Calculated properties

Task: estimate the PBEsol+U result for P substituting for O in BaCu2O2 (I41/amd) (1 in 12).
Answer: total spin magnetic moment of the cell 1 μB and maximum spin magnetic moment on a single atom 0.436 μB